Relaxed structures from a DFT study of C on Ge's site at the 90° Shockley partial in Ge (Fd-3m)

They can include metastable forms and reference structures, such as a clean host or a free molecule. Learned potentials proposed many of the starting structures, and made any amorphous part.

The defect in the dipole's cell (CGe575), relaxed in r2SCAN:
576
Lattice="19.6666 -19.7399 -0.006 21.9507 19.7399 -0.0039 0 0 16.0607" pbc="T T T"
Ge 17.186 -13.558 0.05
Ge 24.12 -13.537 0.039
Ge 19.497 -12.734 0.038
Ge 26.389 -12.653 0.027
Ge 12.456 -10.283 0.036
Ge 19.464 -10.272 -0.007
Ge 14.795 -9.448 -0.001
Ge 32.076 6.047 0.046
Ge 27.414 9.453 -0.002
Ge 29.753 10.288 0.033
Ge 15.828 12.704 0.031
Ge 22.708 12.746 0.038
Ge 18.096 13.568 0.04
Ge 25.021 13.567 0.049
Ge 21.943 -16.846 0.101
Ge 17.291 -16.019 0.094
Ge 7.798 -6.946 0.057
Ge 10.131 -6.04 0.05
Ge 10.119 -3.516 0.072
Ge 32.859 -3.157 0.061
Ge 5.269 -2.868 0.116
Ge 36.937 2.877 0.109
Ge 9.039 3.034 0.115
Ge 32.084 3.524 0.065
Ge 4.547 3.744 0.101
Ge 34.408 6.951 0.051
Ge 17.987 16.019 0.097
Ge 24.912 16.029 0.095
Ge 20.258 16.868 0.102
Ge 39.623 -0.411 0.196
Ge 2.585 0.43 0.203
Ge 4.939 -0.406 0.269
Ge 37.27 0.418 0.265
Ge 32.677 -0.714 0.503
Ge 9.486 0.655 0.549
Ge 30.335 -0.714 1.441
Ge 11.862 0.672 1.491
Ge 30.029 -3.162 1.578
Ge 27.663 -3.766 1.816
Ge 16.448 -0.409 1.762
Ge 23.401 -0.403 1.823
Ge 18.809 0.416 1.825
Ge 25.76 0.422 1.76
Ge 29.778 -10.208 1.931
Ge 25.225 -6.99 1.936
Ge 32.061 -6.997 1.882
Ge 20.666 -6.161 1.941
Ge 27.522 -6.191 1.908
Ge 20.783 -3.699 1.9
Ge 13.732 -3.626 1.898
Ge 16.137 -2.859 1.891
Ge 23.117 -2.856 1.887
Ge 19.099 2.868 1.886
Ge 26.074 2.871 1.889
Ge 12.306 3.054 1.862
Ge 28.477 3.632 1.898
Ge 21.433 3.71 1.898
Ge 14.618 3.766 1.875
Ge 14.674 6.207 1.915
Ge 21.542 6.172 1.941
Ge 16.978 7.002 1.939
Ge 10.122 7.115 1.932
Ge 12.412 10.307 1.904
Ge 22.957 -12.728 2.039
Ge 15.97 -10.274 2.011
Ge 22.92 -10.274 1.991
Ge 18.3 -9.454 1.996
Ge 11.289 -9.423 2.044
Ge 25.211 -9.431 1.978
Ge 18.335 -6.987 1.952
Ge 11.304 -6.911 2.046
Ge 34.354 -6.241 2.042
Ge 13.664 -6.112 1.959
Ge 34.2 -3.817 2.038
Ge 28.546 6.118 1.96
Ge 7.853 6.268 2.044
Ge 30.905 6.917 2.042
Ge 23.873 6.997 1.951
Ge 16.998 9.446 1.981
Ge 30.92 9.428 2.042
Ge 23.906 9.462 1.996
Ge 19.289 10.287 1.994
Ge 26.237 10.277 2.011
Ge 19.248 12.743 2.041
Ge 18.482 -16.847 2.109
Ge 20.772 -16.016 2.1
Ge 13.666 -13.596 2.067
Ge 20.664 -13.559 2.051
Ge 15.992 -12.75 2.051
Ge 6.585 -6.146 2.07
Ge 6.503 -3.669 2.11
Ge 36.445 -2.889 2.067
Ge 8.824 -2.766 2.12
Ge 33.375 2.742 2.096
Ge 5.689 2.902 2.119
Ge 35.692 3.664 2.098
Ge 7.91 3.834 2.109
Ge 26.211 12.752 2.051
Ge 21.541 13.572 2.052
Ge 21.424 16.029 2.1
Ge 23.718 16.859 2.111
Ge 1.469 -0.415 2.204
Ge 40.737 0.429 2.197
Ge 36.141 -0.438 2.284
Ge 6.049 0.448 2.3
Ge 33.747 0.281 2.442
Ge 8.429 -0.322 2.486
Ge 12.929 -0.307 3.574
Ge 29.288 0.265 3.553
Ge 26.887 -0.424 3.736
Ge 15.328 0.432 3.745
Ge 30.945 -3.922 3.795
Ge 26.611 -2.872 3.836
Ge 19.93 -0.416 3.839
Ge 22.283 0.428 3.838
Ge 28.629 -9.436 3.943
Ge 28.636 -7.019 3.921
Ge 30.952 -6.316 3.923
Ge 24.123 -6.144 3.939
Ge 17.287 -3.694 3.906
Ge 24.271 -3.688 3.874
Ge 19.65 -2.871 3.903
Ge 12.561 -2.758 3.899
Ge 29.659 2.732 3.876
Ge 15.668 2.88 3.873
Ge 22.566 2.883 3.902
Ge 17.989 3.699 3.898
Ge 24.927 3.705 3.904
Ge 11.257 3.942 3.893
Ge 18.091 6.158 3.941
Ge 11.26 6.345 3.928
Ge 13.567 7.072 3.915
Ge 13.561 9.501 3.923
Ge 26.372 -12.685 4.042
Ge 19.466 -10.272 4.007
Ge 26.341 -10.251 3.991
Ge 14.795 -9.449 4.014
Ge 21.779 -9.443 3.994
Ge 14.826 -6.963 3.971
Ge 21.811 -6.982 3.952
Ge 17.18 -6.161 3.955
Ge 25.029 6.172 3.954
Ge 20.402 6.996 3.954
Ge 27.384 6.967 3.972
Ge 20.432 9.457 3.997
Ge 27.414 9.453 4.015
Ge 15.864 10.271 3.991
Ge 22.743 10.283 4.009
Ge 29.753 10.288 4.049
Ge 15.835 12.701 4.045
Ge 21.937 -16.854 4.116
Ge 17.286 -16.021 4.107
Ge 17.185 -13.559 4.064
Ge 24.106 -13.555 4.054
Ge 19.498 -12.735 4.052
Ge 12.455 -10.285 4.05
Ge 7.798 -6.946 4.072
Ge 10.131 -6.04 4.066
Ge 10.118 -3.516 4.089
Ge 33.158 -3.031 4.109
Ge 5.269 -2.868 4.131
Ge 36.93 2.874 4.119
Ge 9.039 3.036 4.129
Ge 32.093 3.505 4.07
Ge 4.539 3.731 4.116
Ge 32.079 6.035 4.057
Ge 34.408 6.948 4.065
Ge 22.707 12.746 4.053
Ge 18.096 13.573 4.052
Ge 25.02 13.565 4.065
Ge 17.949 16.024 4.083
Ge 24.912 16.028 4.11
Ge 20.231 16.864 4.102
Ge 39.613 -0.413 4.205
Ge 2.582 0.424 4.219
Ge 4.938 -0.406 4.284
Ge 37.256 0.413 4.27
Ge 32.719 -0.654 4.553
Ge 9.485 0.657 4.563
Ge 30.35 -0.672 5.507
Ge 11.862 0.674 5.505
Ge 29.908 -3.053 5.828
Ge 16.449 -0.406 5.78
Ge 23.41 -0.406 5.835
Ge 18.812 0.416 5.842
Ge 25.771 0.416 5.773
Ge 29.774 -10.22 5.948
Ge 32.085 -7.084 5.945
Ge 27.533 -6.185 5.926
Ge 20.803 -3.698 5.905
Ge 27.599 -3.748 5.885
Ge 13.735 -3.626 5.915
Ge 16.141 -2.857 5.91
Ge 23.147 -2.86 5.886
Ge 19.1 2.868 5.903
Ge 26.081 2.864 5.901
Ge 12.306 3.057 5.876
Ge 28.489 3.609 5.901
Ge 21.434 3.708 5.915
Ge 14.615 3.774 5.884
Ge 14.67 6.218 5.921
Ge 10.119 7.106 5.949
Ge 15.974 -10.27 6.026
Ge 22.918 -10.274 6.008
Ge 18.304 -9.451 6.01
Ge 25.209 -9.432 5.994
Ge 18.339 -6.985 5.966
Ge 25.233 -6.988 5.952
Ge 20.672 -6.16 5.955
Ge 13.664 -6.112 5.975
Ge 28.551 6.102 5.967
Ge 21.542 6.171 5.957
Ge 16.977 7.003 5.953
Ge 23.874 6.995 5.969
Ge 16.994 9.446 5.994
Ge 23.905 9.461 6.013
Ge 12.429 10.244 5.952
Ge 19.285 10.29 6.007
Ge 26.237 10.274 6.029
Ge 18.477 -16.849 6.123
Ge 20.769 -16.018 6.115
Ge 13.671 -13.588 6.082
Ge 20.662 -13.561 6.066
Ge 15.997 -12.744 6.066
Ge 22.955 -12.73 6.055
Ge 11.289 -9.425 6.059
Ge 11.304 -6.912 6.061
Ge 34.357 -6.248 6.052
Ge 6.584 -6.146 6.085
Ge 34.287 -3.819 6.108
Ge 6.499 -3.67 6.126
Ge 36.507 -2.887 6.12
Ge 8.821 -2.766 6.136
Ge 33.383 2.771 6.125
Ge 5.686 2.898 6.135
Ge 35.701 3.676 6.115
Ge 7.908 3.828 6.126
Ge 7.849 6.26 6.061
Ge 30.907 6.909 6.054
Ge 30.921 9.424 6.055
Ge 19.247 12.746 6.054
Ge 26.21 12.75 6.068
Ge 21.54 13.573 6.066
Ge 21.411 16.029 6.105
Ge 23.708 16.856 6.119
Ge 1.463 -0.418 6.217
Ge 40.731 0.426 6.207
Ge 36.155 -0.436 6.309
Ge 6.047 0.445 6.316
Ge 8.428 -0.321 6.5
Ge 33.776 0.33 6.487
Ge 12.927 -0.305 7.588
Ge 29.288 0.303 7.599
Ge 26.888 -0.418 7.76
Ge 15.324 0.44 7.759
Ge 28.63 -7.024 7.942
Ge 30.944 -6.32 7.94
Ge 30.946 -3.922 7.909
Ge 17.303 -3.694 7.92
Ge 24.237 -3.687 7.913
Ge 19.674 -2.873 7.917
Ge 26.554 -2.862 7.89
Ge 12.559 -2.757 7.912
Ge 19.938 -0.417 7.854
Ge 22.293 0.423 7.854
Ge 29.656 2.755 7.912
Ge 15.663 2.892 7.889
Ge 22.571 2.879 7.917
Ge 17.986 3.701 7.913
Ge 24.934 3.698 7.919
Ge 11.256 3.938 7.91
Ge 11.26 6.34 7.946
Ge 13.574 7.044 7.944
Ge 19.465 -10.272 8.024
Ge 26.339 -10.254 8.007
Ge 14.797 -9.447 8.029
Ge 21.777 -9.444 8.01
Ge 28.628 -9.442 7.959
Ge 14.829 -6.961 7.986
Ge 21.812 -6.983 7.968
Ge 17.184 -6.161 7.969
Ge 24.123 -6.145 7.956
Ge 18.087 6.159 7.956
Ge 25.032 6.165 7.969
Ge 27.392 6.948 7.988
Ge 20.398 6.999 7.968
Ge 27.417 9.441 8.03
Ge 13.575 9.461 7.963
Ge 20.427 9.46 8.011
Ge 15.867 10.266 8.009
Ge 22.74 10.285 8.024
Ge 21.934 -16.856 8.131
Ge 17.289 -16.02 8.124
Ge 17.186 -13.558 8.08
Ge 24.104 -13.557 8.069
Ge 19.498 -12.735 8.068
Ge 26.37 -12.687 8.057
Ge 12.458 -10.283 8.066
Ge 7.798 -6.949 8.086
Ge 10.13 -6.042 8.081
Ge 10.117 -3.517 8.102
Ge 33.163 -3.021 8.128
Ge 5.26 -2.869 8.146
Ge 36.933 2.877 8.138
Ge 9.038 3.032 8.145
Ge 32.093 3.521 8.096
Ge 4.537 3.729 8.131
Ge 32.079 6.044 8.077
Ge 34.411 6.952 8.081
Ge 29.754 10.283 8.063
Ge 15.835 12.698 8.058
Ge 22.705 12.748 8.069
Ge 18.1 13.57 8.07
Ge 25.018 13.567 8.079
Ge 17.993 16.022 8.125
Ge 24.898 16.028 8.125
Ge 20.261 16.865 8.132
Ge 39.621 -0.413 8.225
Ge 2.577 0.422 8.233
Ge 4.933 -0.408 8.299
Ge 37.267 0.417 8.291
Ge 32.723 -0.646 8.57
Ge 9.485 0.654 8.579
Ge 30.354 -0.675 9.538
Ge 11.861 0.673 9.522
Ge 16.448 -0.406 9.789
Ge 25.776 0.414 9.8
Ge 27.534 -6.184 9.948
Ge 20.806 -3.698 9.937
Ge 27.601 -3.746 9.911
Ge 13.734 -3.626 9.926
Ge 29.912 -3.049 9.938
Ge 16.14 -2.857 9.916
Ge 23.151 -2.86 9.935
Ge 23.414 -0.407 9.858
Ge 18.811 0.416 9.852
Ge 19.099 2.869 9.915
Ge 26.083 2.863 9.924
Ge 12.305 3.056 9.894
Ge 28.493 3.6 9.943
Ge 21.434 3.709 9.926
Ge 14.614 3.774 9.911
Ge 15.974 -10.27 10.042
Ge 22.919 -10.274 10.023
Ge 29.773 -10.219 9.966
Ge 18.305 -9.451 10.027
Ge 25.209 -9.431 10.01
Ge 32.086 -7.085 9.957
Ge 18.34 -6.984 9.982
Ge 25.234 -6.987 9.97
Ge 20.673 -6.159 9.972
Ge 13.664 -6.112 9.988
Ge 28.553 6.096 9.997
Ge 14.669 6.218 9.958
Ge 21.542 6.172 9.969
Ge 16.976 7.001 9.971
Ge 23.873 6.995 9.98
Ge 10.118 7.106 9.966
Ge 16.995 9.444 10.013
Ge 23.905 9.462 10.025
Ge 12.429 10.244 9.971
Ge 19.285 10.289 10.027
Ge 26.237 10.275 10.038
Ge 18.478 -16.848 10.141
Ge 20.77 -16.017 10.131
Ge 13.672 -13.587 10.099
Ge 20.663 -13.56 10.082
Ge 15.997 -12.744 10.082
Ge 22.956 -12.73 10.071
Ge 11.289 -9.424 10.074
Ge 11.304 -6.912 10.075
Ge 34.358 -6.25 10.064
Ge 6.584 -6.146 10.099
Ge 34.292 -3.821 10.119
Ge 6.499 -3.67 10.138
Ge 36.51 -2.886 10.14
Ge 8.821 -2.766 10.149
Ge 33.384 2.773 10.146
Ge 5.686 2.898 10.149
Ge 35.702 3.677 10.133
Ge 7.908 3.828 10.141
Ge 7.849 6.26 10.077
Ge 30.907 6.911 10.074
Ge 30.92 9.425 10.073
Ge 19.247 12.745 10.074
Ge 26.21 12.751 10.079
Ge 21.539 13.572 10.084
Ge 21.411 16.028 10.142
Ge 23.708 16.856 10.147
Ge 1.465 -0.418 10.236
Ge 40.734 0.427 10.228
Ge 36.159 -0.435 10.324
Ge 6.045 0.445 10.33
Ge 8.427 -0.322 10.516
Ge 33.78 0.33 10.505
Ge 12.929 -0.307 11.603
Ge 29.312 0.245 11.66
Ge 26.898 -0.423 11.787
Ge 15.327 0.432 11.774
Ge 17.287 -3.693 11.932
Ge 19.65 -2.871 11.929
Ge 26.619 -2.867 11.946
Ge 12.561 -2.758 11.926
Ge 19.929 -0.416 11.867
Ge 22.283 0.429 11.866
Ge 15.668 2.879 11.904
Ge 22.566 2.883 11.93
Ge 17.988 3.699 11.928
Ge 24.927 3.705 11.933
Ge 11.257 3.942 11.927
Ge 19.468 -10.271 12.04
Ge 26.341 -10.25 12.022
Ge 14.795 -9.448 12.044
Ge 21.78 -9.442 12.027
Ge 28.629 -9.435 11.975
Ge 14.826 -6.962 12.001
Ge 21.813 -6.981 11.985
Ge 28.636 -7.017 11.963
Ge 30.954 -6.32 11.957
Ge 17.18 -6.161 11.983
Ge 24.126 -6.143 11.974
Ge 30.951 -3.926 12.025
Ge 24.277 -3.687 11.954
Ge 29.665 2.72 11.953
Ge 18.09 6.158 11.972
Ge 25.029 6.172 11.983
Ge 11.259 6.345 11.964
Ge 20.401 6.996 11.982
Ge 27.384 6.967 11.999
Ge 13.565 7.074 11.974
Ge 13.558 9.504 12.007
Ge 20.431 9.457 12.026
Ge 27.414 9.453 12.042
Ge 15.865 10.266 12.026
Ge 22.743 10.283 12.038
Ge 21.937 -16.853 12.147
Ge 17.289 -16.019 12.14
Ge 17.187 -13.557 12.096
Ge 24.106 -13.555 12.085
Ge 19.499 -12.734 12.084
Ge 26.372 -12.684 12.073
Ge 12.456 -10.284 12.081
Ge 7.798 -6.946 12.101
Ge 10.13 -6.041 12.095
Ge 10.118 -3.516 12.116
Ge 33.174 -3.028 12.141
Ge 32.093 3.514 12.12
Ge 4.539 3.732 12.146
Ge 32.079 6.04 12.095
Ge 34.409 6.95 12.097
Ge 29.753 10.289 12.078
Ge 15.837 12.695 12.07
Ge 22.707 12.746 12.084
Ge 18.096 13.572 12.089
Ge 25.02 13.566 12.094
Ge 24.911 16.028 12.141
Ge 5.269 -2.868 12.161
Ge 39.619 -0.412 12.243
Ge 2.581 0.425 12.249
Ge 36.933 2.876 12.156
Ge 9.039 3.036 12.162
Ge 17.951 16.023 12.168
Ge 20.233 16.863 12.163
Ge 4.937 -0.406 12.315
Ge 37.266 0.416 12.31
Ge 32.736 -0.652 12.587
Ge 9.485 0.656 12.594
Ge 11.862 0.672 13.535
Ge 30.386 -0.755 13.618
Ge 16.448 -0.409 13.807
Ge 25.759 0.421 13.807
Ge 20.782 -3.698 13.94
Ge 13.732 -3.626 13.943
Ge 16.137 -2.859 13.935
Ge 23.116 -2.856 13.93
Ge 23.4 -0.403 13.868
Ge 18.809 0.416 13.869
Ge 19.099 2.868 13.932
Ge 26.076 2.87 13.935
Ge 12.306 3.054 13.907
Ge 28.48 3.632 13.942
Ge 21.433 3.71 13.942
Ge 14.618 3.765 13.919
Ge 22.923 -10.272 14.041
Ge 29.776 -10.209 13.983
Ge 18.301 -9.452 14.041
Ge 25.214 -9.427 14.027
Ge 18.336 -6.986 13.996
Ge 25.231 -6.986 13.986
Ge 32.054 -6.99 14.027
Ge 20.666 -6.16 13.985
Ge 27.53 -6.181 13.968
Ge 13.664 -6.112 14.004
Ge 27.683 -3.751 13.985
Ge 28.546 6.118 14.001
Ge 14.674 6.207 13.963
Ge 21.542 6.172 13.986
Ge 16.978 7.002 13.986
Ge 23.873 6.997 13.996
Ge 10.121 7.114 13.984
Ge 16.998 9.446 14.028
Ge 23.906 9.462 14.041
Ge 12.407 10.312 14.023
Ge 19.289 10.287 14.039
Ge 20.773 -16.015 14.146
Ge 13.67 -13.59 14.114
Ge 20.665 -13.558 14.098
Ge 15.995 -12.746 14.097
Ge 22.959 -12.726 14.086
Ge 15.971 -10.272 14.057
Ge 11.289 -9.423 14.09
Ge 11.304 -6.911 14.091
Ge 34.358 -6.255 14.073
Ge 6.585 -6.145 14.115
Ge 7.852 6.267 14.093
Ge 30.905 6.917 14.086
Ge 30.92 9.429 14.087
Ge 26.237 10.277 14.055
Ge 19.248 12.742 14.088
Ge 26.211 12.752 14.096
Ge 21.541 13.572 14.099
Ge 21.425 16.029 14.148
Ge 18.482 -16.846 14.156
Ge 34.214 -3.838 14.171
Ge 6.503 -3.669 14.155
Ge 30.063 -3.176 14.207
Ge 36.448 -2.89 14.194
Ge 8.823 -2.766 14.165
Ge 40.737 0.43 14.242
Ge 33.383 2.763 14.167
Ge 5.689 2.902 14.165
Ge 35.7 3.673 14.151
Ge 7.91 3.834 14.158
Ge 23.719 16.859 14.157
Ge 1.469 -0.415 14.251
Ge 36.157 -0.432 14.346
Ge 6.048 0.448 14.346
Ge 8.429 -0.321 14.531
Ge 33.781 0.317 14.529
Ge 12.928 -0.307 15.619
Ge 29.271 0.327 15.613
Ge 26.876 -0.419 15.788
Ge 15.327 0.432 15.79
Ge 17.288 -3.695 15.95
Ge 24.217 -3.688 15.942
Ge 19.651 -2.872 15.946
Ge 26.533 -2.866 15.92
Ge 12.56 -2.758 15.942
Ge 19.929 -0.417 15.883
Ge 22.281 0.429 15.883
Ge 29.646 2.772 15.943
Ge 15.668 2.88 15.919
Ge 22.565 2.883 15.946
Ge 17.988 3.7 15.943
Ge 24.926 3.707 15.948
Ge 11.257 3.938 15.94
Ge 26.374 -10.208 16.037
Ge 21.775 -9.444 16.041
Ge 28.675 -9.372 15.99
Ge 14.826 -6.962 16.017
Ge 21.805 -6.984 15.998
Ge 28.693 -6.932 15.972
Ge 17.18 -6.162 15.999
Ge 24.114 -6.145 15.986
Ge 30.95 -5.952 15.976
C 30.963 -3.907 15.966
Ge 18.091 6.158 15.987
Ge 25.029 6.173 15.999
Ge 11.261 6.34 15.976
Ge 20.401 6.996 15.998
Ge 27.385 6.967 16.016
Ge 13.572 7.051 15.974
Ge 13.573 9.473 15.993
Ge 20.432 9.457 16.042
Ge 15.867 10.271 16.04
Ge 22.744 10.284 16.054
